Simulation summary

We ran DFT-r2SCAN on MgAg4Zn8 in Pmm2 and found that its atomic volume is 16.1 Å³/atom.